DFT results

WC predicts that ScZrTiAl (P4/nmm) has an electronic density of states near the Fermi level (within about 0.2 eV) of 0.926 states/eV per atom.
optPBE-vdW gives the (11$\bar{2}$0) surface of BaPd$_2$Ga (R$\bar{3}$m) (t$_{film}$ = 8.8 Å) a workfunction of 3.35 eV.
HSE06 gives an Y atom occupying a Sr lattice site (next to 2 Mg and 5 Zn) in Sr$_4$MgZn$_3$ (Pmm2) (1 out of 16) an electronic density of states near the Fermi level (within about 0.4 eV) of 0.739 states/eV per atom.
PET-OMat-S (machine-learned potential) predicts that CaSn$_2$Te$_3$ (Immm) has a V/N of 33.2 Å3/atom.
PET-OMat-S (machine-learned potential) gives a neutral vanadium vacancy in VMnGa (I4mm) (27-site supercell, all Δμ = 0 relative to the elemental phases) a defect formation enthalpy ΔH$_f$ of 1.71 eV.
optPBE-vdW gives Mn8FeNi3As4 (P-43m) (remark: doubtful: it includes the strain energy of another functional's geometry) an energy relative to the composition-weighted average of Mn$_2$FeAs and Mn$_2$NiAs in their F$\bar{4}$3m forms of 2.615 meV atom⁻¹.
r2SCAN gives Sc$_8$FeCu$_2$ (C2/m) a lattice parameter a of 15.69 Å, a b-axis lattice constant of 4.753 Å, a c-axis lattice parameter of 6.200 Å, a density ρ of 4.128 g/cm3, an average nearest-neighbor distance of 2.592 Å and a ∠(a, c) of the conventional cell of 109.2 °.
optB86b-vdW predicts that a 2D slab of ZrS$_2$ (zirconium disulphide) (R$\bar{3}$m) (layer count 5) has a cleaving energy of 0.36 J/m^2.
PBEsol+DMFT predicts that a (101) film of TiHg (about 14 Å thick, with Cd for the outermost Hg) has a maximum PM-phase persistent d-shell moment of 0.922 μ_B, a maximum instantaneous local moment of a d shell of 1.937 μ_B and a quasiparticle mass enhancement of 1.701.
r²SCAN+SOC predicts that Ba$_2$PdAu$_3$Ga$_4$ (P$\bar{4}$m2) has an electronic density of states near the Fermi level (within about 0.4 eV) of 0.486 states/eV per atom.
r2SCAN gives a neutral Nb antisite on the Ti site in Ti$_2$NbGe$_2$ (P4/mbm) (supercell size: 40 atoms) an average displacement of first-nearest-neighbor atoms away from the defect site of 0.027 Å and a maximum host-atom displacement Δr$_{max}$ of 0.041 Å.
PBEsol gives CuGeP$_2$ (I$\bar{4}$2d) a V/N of 18.4 Å3/atom.